Calculated properties

rVV10 predicts that Hf2S3Se [P21/m] has a formation energy of -1.59 eV per atom.
rev-vdW-DF2 gives Ni4TiZrTe6 [Pm] a formation energy of -0.50 eV per atom.
AM05 gives Sr2SnO4 (strontium orthostannate) [P4_2/ncm] (remark: doubtful: it includes the strain energy of another functional's geometry) a formation energy of -2.53 eV per atom.
GGA-PBEsol gives RuNb2 [I4/mmm] a formation energy of -0.17 eV per atom.
MS0 gives AuPtBaAsSb [P4/nmm] a formation energy of -0.81 eV per atom.
LDA gives Ga2Mg4Sr [Cmmm] (remark: doubtful: it includes the strain energy of another functional's geometry) a formation energy of -0.25 eV per atom.
SG4 predicts that SrCa5SSe3Te2 [Cm] has a formation energy of -1.83 eV per atom.
TM predicts that PdNiTe [Pnma] (remark: doubtful: it includes the strain energy of another functional's geometry) has a formation energy of -0.30 eV per atom.
MACE-MPA-0 (machine-learned potential) gives AuCr4GeC2 [P-6m2] a formation energy of -0.04 eV per atom.
LDA predicts that Al4PAs3 [P3m1] (remark: doubtful: it includes the strain energy of another functional's geometry) has a formation energy of -0.51 eV per atom.
MACE-MPA-0 (machine-learned potential) predicts that SnInZn8Cu10 [I4/mmm] has a formation energy of -0.03 eV per atom.
rev-vdW-DF2 gives BiSbSSe2 [Cm] a formation energy of -0.35 eV per atom.
PET-OMat-S (machine-learned potential) gives Sn4Co3 [R-3m] a formation energy of -0.02 eV per atom.
MS1 gives Ba3P2O2Se6 [P-3m1] a formation energy of -1.63 eV per atom.
PBEsol+D3(BJ) predicts that ordered CdTe0.75Se0.25 [Cm] has a formation energy of -0.27 eV per atom.
MACE-MPA-0 (machine-learned potential) predicts that Y2IrGa3 [P63/mmc] has a formation energy of -0.75 eV per atom.
PBEsol+D3(BJ) predicts that Ag2Ba2S2Se [C2/m] (remark: doubtful: it includes the strain energy of another functional's geometry) has a formation energy of -1.22 eV per atom.
SevenNet-0+D3(BJ) (machine-learned potential) gives ZrCu2Na2S4 [C2/m] a formation energy of -1.13 eV per atom.
GGA-PBEsol predicts that Ag5Au6Ge [C2/m] has a formation energy of -0.02 eV per atom.
GGA-PBEsol gives Sn2Pd3Ca2 [R3m] a formation energy of -0.72 eV per atom.
HSE predicts that TaTiMg [P4/nmm] (remark: doubtful: it includes the strain energy of another functional's geometry) has a formation energy of 0.07 eV per atom.
r²SCAN predicts that RuY2F2 [I4/mmm] (remark: doubtful: it includes the strain energy of another functional's geometry) has a formation energy of -2.51 eV per atom.
r²SCAN+SOC gives BaSr2Zn [P4/mmm] (remark: doubtful: it includes the strain energy of another functional's geometry) a formation energy of -0.07 eV per atom.
MACE-MPA-0 (machine-learned potential) predicts that Mn3NbTaTi [I4/mmm] has a formation energy of -0.26 eV per atom.
PET-OMat-S (machine-learned potential) predicts that Co2Cr2VNb3 [I4mm] has a formation energy of -0.01 eV per atom.
rev-vdW-DF2 predicts that a free-standing 2D crystal of Sn3S4Se2 [C2/m] (1-layer slab) has a formation energy of -0.38 eV per atom.
MACE-MPA-0 (machine-learned potential) gives NiRhMg4 [I422] a formation energy of -0.30 eV per atom.
SCAN+rVV10 gives Au2In3Sb [P-4m2] a formation energy of -0.29 eV per atom.
HSE gives Sn2GaPd3Sr3 [Amm2] a formation energy of -0.77 eV per atom.
rVV10 gives Al3CuNiPdHf3 [P-6] (remark: doubtful: it includes the strain energy of another functional's geometry) a formation energy of -0.56 eV per atom.
GGA-PBEsol predicts that CaGa2B2O7 [R-3c] has a formation energy of -2.42 eV per atom.
LDA gives RbAlO2 (rubidium aluminate) [I-42d] (remark: doubtful: it includes the strain energy of another functional's geometry) a formation energy of -2.85 eV per atom.